Computed values

1. missing O atom with N added, near the boundary of amorphous HfO2 on amorphous In3GaZn2O8, 6.4 Å into the amorphous In3GaZn2O8 from interface 1: r2SCAN meta-GGA (remark: one site in one model; the glass itself may hold the carrier; the defect moves or rebonds away from this site; includes a wider rearrangement of the stack; its depth differs with its charge; the same calculation in HSE06 missed its lab check) transition level above valence band of amorphous In3GaZn2O8 (+5/+4) 0.27 eV, transition level above valence band of amorphous In3GaZn2O8 (+4/+2) 0.41 eV